formula  space group  method  film's extinction coefficient k at 248 nm  film's refractive index n at 248 nm
α-Sr2VO4  -  r2SCAN, with independent particles  0.74  2.10
Y3RhSi3  C2/m  r2SCAN, with independent particles  2.02  2.14